DFT results

bare TiN(100), Mo(CO)6 adsorbed on a full inhibitor layer of benzenethiol (bound by PhSH → C6H5S* + ½ H2; 2.8 per nm²), less one molecule per cell,, 1.78 nm² cell | rev-vdW-DF2//r²SCAN+rVV10 (remark: not checked against measurements; its electronic state is in doubt) | energy of molecular adsorption, with negative values meaning bound: -0.78 eV